Calculated properties

r²SCAN predicts that Ag3TeS3 in P21/m has an optical reflectivity R at 450 nm of 33 %, an optical reflectivity R at 550 nm of 36 %, an optical reflectivity R at 633 nm of 30 % and an optical reflectivity R at 650 nm of 28 %.

r²SCAN predicts that Ti$_{4}$SbN$_{2}$S in P$\bar{6}$m2 has an optical reflectivity R at 450 nm of 51 %, an optical reflectivity R at 550 nm of 53 %, an optical reflectivity R at 633 nm of 56 % and an optical reflectivity R at 650 nm of 56 %.

r²SCAN predicts that TmIn3 in Pm-3m has an optical reflectivity R at 450 nm of 71 %, an optical reflectivity R at 550 nm of 75 %, an optical reflectivity R at 633 nm of 71 % and an optical reflectivity R at 650 nm of 70 %.

r²SCAN gives NbIrPd in Cmcm an optical reflectivity R at 450 nm of 60 %, an optical reflectivity R at 550 nm of 55 %, an optical reflectivity R at 633 nm of 56 % and an optical reflectivity R at 650 nm of 56 %.

r²SCAN gives AgAu$_{4}$In in Cmmm an optical reflectivity R at 450 nm of 56 %, an optical reflectivity R at 550 nm of 79 %, an optical reflectivity R at 633 nm of 83 % and an optical reflectivity R at 650 nm of 83 %.

r²SCAN predicts that LaMgZn in P$\bar{6}$m2 has an optical reflectivity R at 450 nm of 57 %, an optical reflectivity R at 550 nm of 68 %, an optical reflectivity R at 633 nm of 66 % and an optical reflectivity R at 650 nm of 66 %.

r²SCAN predicts that Ca2MgAg3 in P-3m1 has an optical reflectivity R at 450 nm of 71 %, an optical reflectivity R at 550 nm of 83 %, an optical reflectivity R at 633 nm of 85 % and an optical reflectivity R at 650 nm of 85 %.

r²SCAN predicts that SrZrRh2 in P4/mmm has an optical reflectivity R at 450 nm of 41 %, an optical reflectivity R at 550 nm of 44 %, an optical reflectivity R at 633 nm of 50 % and an optical reflectivity R at 650 nm of 51 %.

r²SCAN predicts that Ca$_{2}$Pd$_{6}$SiP in Pmmn has an optical reflectivity R at 450 nm of 48 %, an optical reflectivity R at 550 nm of 46 %, an optical reflectivity R at 633 nm of 47 % and an optical reflectivity R at 650 nm of 47 %.

r²SCAN predicts that Sr$_{2}$IrIn$_{8}$ in P4/mmm has an optical reflectivity R at 450 nm of 68 %, an optical reflectivity R at 550 nm of 74 %, an optical reflectivity R at 633 nm of 73 % and an optical reflectivity R at 650 nm of 73 %.

r²SCAN gives Ti$_{4}$AuIn in Cmmm an optical reflectivity R at 450 nm of 52 %, an optical reflectivity R at 550 nm of 58 %, an optical reflectivity R at 633 nm of 58 % and an optical reflectivity R at 650 nm of 58 %.

r²SCAN gives Nb$_{6}$VAu in Cmmm an optical reflectivity R at 450 nm of 56 %, an optical reflectivity R at 550 nm of 63 %, an optical reflectivity R at 633 nm of 66 % and an optical reflectivity R at 650 nm of 67 %.

r²SCAN gives Ba$_{2}$PdAg$_{2}$ in C2/m an optical reflectivity R at 450 nm of 41 %, an optical reflectivity R at 550 nm of 43 %, an optical reflectivity R at 633 nm of 48 % and an optical reflectivity R at 650 nm of 48 %.

r²SCAN gives BaV$_{2}$As$_{2}$ in I4/mmm an optical reflectivity R at 450 nm of 35 %, an optical reflectivity R at 550 nm of 32 %, an optical reflectivity R at 633 nm of 29 % and an optical reflectivity R at 650 nm of 31 %.

r2SCAN+rVV10 gives Ca2Pd3Bi4 in I4/mmm an optical reflectivity R at 450 nm of 40 %, an optical reflectivity R at 550 nm of 50 %, an optical reflectivity R at 633 nm of 61 % and an optical reflectivity R at 650 nm of 62 %.

r²SCAN gives GaAl2 in Pnma an optical reflectivity R at 450 nm of 92 %, an optical reflectivity R at 550 nm of 91 %, an optical reflectivity R at 633 nm of 90 % and an optical reflectivity R at 650 nm of 90 %.

r²SCAN predicts that ZnInGa$_{6}$ in P4/mmm has an optical reflectivity R at 450 nm of 93 %, an optical reflectivity R at 550 nm of 93 %, an optical reflectivity R at 633 nm of 93 % and an optical reflectivity R at 650 nm of 93 %.

r²SCAN gives Mg$_{3}$In$_{2}$Sn in Cmmm an optical reflectivity R at 450 nm of 82 %, an optical reflectivity R at 550 nm of 74 %, an optical reflectivity R at 633 nm of 74 % and an optical reflectivity R at 650 nm of 79 %.

r²SCAN predicts that Ba2ZnIn in P4/mmm has an optical reflectivity R at 450 nm of 62 %, an optical reflectivity R at 550 nm of 64 %, an optical reflectivity R at 633 nm of 60 % and an optical reflectivity R at 650 nm of 60 %.

r²SCAN predicts that RhGaGe in F-43m has an optical reflectivity R at 450 nm of 51 %, an optical reflectivity R at 550 nm of 44 %, an optical reflectivity R at 633 nm of 54 % and an optical reflectivity R at 650 nm of 59 %.

r²SCAN predicts that Y$_{2}$CuIn in Fm$\bar{3}$m has an optical reflectivity R at 450 nm of 46 %, an optical reflectivity R at 550 nm of 45 %, an optical reflectivity R at 633 nm of 49 % and an optical reflectivity R at 650 nm of 50 %.

r²SCAN predicts that Ca2Au6Ge3 in P-62m has an optical reflectivity R at 450 nm of 48 %, an optical reflectivity R at 550 nm of 57 %, an optical reflectivity R at 633 nm of 61 % and an optical reflectivity R at 650 nm of 62 %.

r²SCAN gives Pd$_{4}$Pt$_{4}$Au in I4/mmm an optical reflectivity R at 450 nm of 66 %, an optical reflectivity R at 550 nm of 70 %, an optical reflectivity R at 633 nm of 74 % and an optical reflectivity R at 650 nm of 74 %.

r2SCAN+rVV10 gives LaTe3 in Cmcm an optical reflectivity R at 450 nm of 27 %, an optical reflectivity R at 550 nm of 37 %, an optical reflectivity R at 633 nm of 63 % and an optical reflectivity R at 650 nm of 64 %.

r²SCAN gives V$_{2}$WRh$_{5}$ in Pbam an optical reflectivity R at 450 nm of 67 %, an optical reflectivity R at 550 nm of 68 %, an optical reflectivity R at 633 nm of 68 % and an optical reflectivity R at 650 nm of 68 %.

r²SCAN gives CaLa$_{2}$Cu$_{2}$Zn$_{2}$Si$_{4}$ in Immm an optical reflectivity R at 450 nm of 48 %, an optical reflectivity R at 550 nm of 52 %, an optical reflectivity R at 633 nm of 50 % and an optical reflectivity R at 650 nm of 49 %.

r²SCAN gives Y$_{3}$Pd$_{2}$Au$_{3}$ in P$\bar{6}$2m an optical reflectivity R at 450 nm of 46 %, an optical reflectivity R at 550 nm of 42 %, an optical reflectivity R at 633 nm of 54 % and an optical reflectivity R at 650 nm of 55 %.

r²SCAN gives CoIr3 in P-6m2 an optical reflectivity R at 450 nm of 67 %, an optical reflectivity R at 550 nm of 69 %, an optical reflectivity R at 633 nm of 70 % and an optical reflectivity R at 650 nm of 71 %.

r²SCAN gives AuZr$_{4}$N$_{3}$ in P6$_{3}$/mmc an optical reflectivity R at 450 nm of 54 %, an optical reflectivity R at 550 nm of 59 %, an optical reflectivity R at 633 nm of 64 % and an optical reflectivity R at 650 nm of 66 %.

r²SCAN predicts that Ba$_{2}$Pt$_{4}$AuGe$_{3}$ in P$\bar{4}$m2 has an optical reflectivity R at 450 nm of 41 %, an optical reflectivity R at 550 nm of 53 %, an optical reflectivity R at 633 nm of 47 % and an optical reflectivity R at 650 nm of 49 %.

r²SCAN gives Ti$_{2}$WGa in P4/mmm an optical reflectivity R at 450 nm of 55 %, an optical reflectivity R at 550 nm of 51 %, an optical reflectivity R at 633 nm of 54 % and an optical reflectivity R at 650 nm of 55 %.

r²SCAN gives CaPb2PtO6 in Cmmm an optical reflectivity R at 450 nm of 18 %, an optical reflectivity R at 550 nm of 20 %, an optical reflectivity R at 633 nm of 24 % and an optical reflectivity R at 650 nm of 24 %.